| Formula | Space group | System | Theory | Result |
|---|---|---|---|---|
| Sr₂MgGa₃Sn₄ | C222, No. 21 | - | r2SCAN-L | density of states within about 0.4 eV of the Fermi level 0.360 states/eV per atom |
| Hf₇TaC₆N₂ | Cm, No. 8 | - | WC | density of states within about 0.4 eV of the Fermi level 0.214 states/eV per atom |
| NbSi₇C₈ | P4̄m2, No. 115 | neutral V_Nb center, 64-atom simulation cell | PBEsol | density of states within about 0.4 eV of the Fermi level 0.138 states/eV per atom |
| Rh2PdZn9 | P4/mmm | neutral Pd vacancy, 48-atom cell | r2SCAN+D3(BJ)-ATM | density of states within about 0.4 eV of the Fermi level 0.342 states/eV per atom |
| D022 VAl₃ | I4/mmm, No. 139 | - | LDA | density of states within about 0.4 eV of the Fermi level 0.307 states/eV per atom |
| MgLaCuGa | F4̄3m, No. 216 | - | r2SCAN+rVV10+SOC | density of states within about 0.4 eV of the Fermi level 0.403 states/eV per atom |
| Y6As3TeS2 | C2/m | neutral As vacancy (site 1 of 2), 36-atom cell | LDA | density of states within about 0.4 eV of the Fermi level 0.395 states/eV per atom |
| CrPt₆Au | P4/mmm, No. 123 | Ga_Au center, substitution level 1/4 | r2SCAN | density of states within about 0.4 eV of the Fermi level 0.997 states/eV per atom; spin polarisation near the Fermi level 28.40 %; largest spin moment on one atom 2.984 μB |